Simulation summary

intermetallic LaIn2 (space group Imma) by r2SCAN -> incompressibility 58 GPa
tantalum oxide Ta2O3 (space group R-3) by r2SCAN+rVV10 -> incompressibility 167 GPa
ordered Sn0.5Ge0.5 (space group C2/m) by r2SCAN -> incompressibility 54 GPa
manganese cobalt phosphide MnCoP (space group Pnma) by r2SCAN -> incompressibility 172 GPa
vanadium manganese cobalt boride VMn2Co3B3 (space group Pmma) by r2SCAN -> incompressibility 243 GPa
zirconium manganese beryllium boride ZrMnBe2B2 (space group P-3m1) by r2SCAN -> incompressibility 172 GPa
iron niobium oxide FeNb2O3 (space group P4/mmm) by r2SCAN -> incompressibility 237 GPa
Mn2AuGa (space group I4/mmm) by r2SCAN -> incompressibility 108 GPa
Rb2AuBi (space group Cmcm) by r2SCAN+rVV10 -> incompressibility 17 GPa
V2CoC2 (space group I4/mmm) by r2SCAN -> incompressibility 240 GPa
Pb3CdZn2O12H6 (space group P2_1/c) by r2SCAN+rVV10 -> incompressibility 131 GPa
nickel iron oxide NiFe2O4 (space group C2/m) by r2SCAN+U -> incompressibility 199 GPa; vs measured: NiFe2O4 (trevorite, Fd-3m): bulk modulus 182.3 GPa (adiabatic, ultrasonic)
KFe2Ge4O12H (space group P-1) by r2SCAN+U -> incompressibility 127 GPa
NiRuTaO6 (space group Pmmm) by r2SCAN+U -> incompressibility 211 GPa
copper rhenium chloride Cu2ReCl6 (space group P-3) by r2SCAN+rVV10 -> incompressibility 22 GPa
Cd8O7Te (space group Fm-3m) by r2SCAN -> incompressibility 123 GPa
intermetallic Rh2NbAl (space group P4/mmm) by r2SCAN -> incompressibility 228 GPa
Cr3GeC (space group Cmcm) by PBEsol -> incompressibility 222 GPa
strontium beryllium oxide SrBe3O4 (space group P-62c) by r2SCAN -> incompressibility 148 GPa
B26P3 (space group P-1) by r2SCAN -> incompressibility 208 GPa
Mo5O14Cl2 (space group P2_1) by r2SCAN+rVV10 -> incompressibility 25 GPa
intermetallic CoRhBi3 (space group Cmmm) by LDA -> incompressibility 63 GPa
BiPd4Mg3ScTe3 (space group P-43m) by r2SCAN+rVV10 -> incompressibility 88 GPa
Fr2KSb (space group F-43m) by r2SCAN+rVV10 -> incompressibility 14 GPa